| formula | symmetry | theory | DOS near E_F (about ±0.4 eV) [states/eV per atom] |
|---|---|---|---|
| Bi2Sn3As6 | Cm, #8 | MS-PBEl | 0.293 |
| V2CS | R-3m, #166 | PBEsol | 0.667 |